Calculated properties

A (010)-oriented surface of MgCd2S3 (space group Cmc21, orthorhombic) (3.5 Å thin film) was studied in r2SCAN meta-GGA, where its ionisation energy equals 6.21 eV. Within r2SCAN meta-GGA, a (110)-cut slab of Cs2CrF6 (approximately 13 Å thick, with H on the outermost F sites) (remark: doubtful: the smearing may have much effect on the result) is found to have an ionisation energy of 5.70 eV. Within GGA-PBEsol, a (010)-oriented surface of AgSbSe (space group Pnma, orthorhombic) (6.4 Å thin film) is found to have an ionisation energy of 4.91 eV. The (110) surface of Na4GaI5 (space group C2/m) (8.6 Å film) was studied in HSE06 hybrid DFT, where its ionisation energy equals 5.91 eV.